With r2SCAN, we obtain for ZrMnIr (space group Imma, No. 74) a density of states at the Fermi level with spin-orbit coupling of 0.64 per eV per atom and a cohesive energy with SOC of 5.78 eV atom⁻¹. With r2SCAN, we obtain for La3Mg2Pt2AuIn (space group Amm2) a density of states at the Fermi level with spin-orbit coupling of 0.71 per eV per atom.